DFT results

Within rev-vdW-DF2, a single Mo adatom on Si(100)-(2×1), with one NH2 and one H on each dimer, and every NH2 on the same side of the row (not restricted to non-reactive adsorption) (remark: the same calculation in r2SCAN+rVV10 missed its lab check; may include a change of the surface itself; an atom lies within the surface; it reacts with the surface, and a lower structure may well be missing) is found to have a binding energy against the free atom (positive if bound) of 3.96 eV.